{"compound": "Hf4S4Te3Se", "space_group": "P1, triclinic", "method": "SevenNet-l3i5 (machine-learned potential)", "remark": "doubtful: it includes the strain energy of another functional's geometry", "energy of mixing from HfSSe and HfSTe in the C2/m structure [meV/atom]": 2.188}